N2H4 on OH/H-terminated Ge(100)-(2×1), one of each per dimer, with the OH groups all on one side of the dimer row, coverage 0.78 per nm², intact | rev-vdW-DF2//r2SCAN+rVV10 (remark: not checked against measurements) | adsorbate binding energy Eb (more negative = stronger binding): -0.80 eV
otherwise H-terminated diamond (110) surface, reaction H(g) + SiH2Cl* → SiH2* + HCl(g) (abstraction by a radical) at a surface C atom, a neighbouring C bears H, 1.07 nm² cell | r2SCAN+rVV10 | TS distance between the H and Cl atoms that become bonded: 1.60 Å | R(Si-Cl) in the transition-state geometry, bond broken: 2.32 Å | lower bound on the TS imaginary frequency: 506 cm⁻¹
gas-phase ion-pair formation e⁻ + As(NEtMe)2(OH) → As(NEtMe)2⁺ + OH⁻ + e⁻ | ωB97M-V//ωB97X-D3(BJ) (remark: not checked against measurements) | 0 K thermochemical limit for the reaction: 7.68 eV
gaseous V(SH), name: (sulfanyl)vanadium | binary-encounter-Bethe (BEB) theory on G0W0 levels//ωB97X-D3(BJ) (remark: not checked against measurements) | total electron-impact ionization cross section at 8 eV: 0.115 Å² | total electron-impact ionization cross section at 10 eV: 0.833 Å² | total electron-impact ionization cross section at 12 eV: 2.02 Å² | total electron-impact ionization cross section at 15 eV: 3.71 Å² | total electron-impact ionization cross section at 20 eV: 5.85 Å² | total electron-impact ionization cross section at 30 eV: 8.32 Å²